Mn4NiPt3 [P4/mmm] | DFT-PBE | net spin moment: 0.00 μB per atom
CaMg5P4 [P-3m1] | DFT (r2SCAN) | net spin moment: 0.00 μB per atom